DFT results

PBEsol on r²SCAN+rVV10 geometries gives (001)-oriented polar orthorhombic Hf$_{0.5}$Zr$_{0.5}$O$_{2}$ (space group Pca2_1) between short-circuited titanium-terminated TiN(111) electrodes (film thickness 10 cation planes, ordered cation arrangement, misfit strain taken up by rock-salt TiN, sharp interfaces, no domain walls, P measured from cubic fluorite) (remark: the same calculation in HSE06 missed its lab check; the film became distorted at an interface) an electron barrier height for polarization directed toward the interface of 0.33 eV.